DFT results

We ran ωB97M-V//ωB97X-D3(BJ) on the protonolysis reaction TaH$_3$(CH$_3$O)$_2$(g) + H$_2$(g) → TaH$_4$(CH$_3$O)(g) + CH$_3$OH(g) (remark: this method missed its lab check on activation energies; the saddle lies below the separated products) and found that its activation enthalpy at 298 K (from separated reactants, singlet path) is 142.7 kJ/mol.

When WO$_2$Cl$_2$ + H$_2$S → WO(OH)(SH)Cl$_2$ (addition, gas phase) is calculated with PW6B95-D3(BJ)//ωB97X-D3(BJ) (remark: not checked against measurements), the activation enthalpy at 298 K (from separated reactants, singlet path) is 62.9 kJ/mol.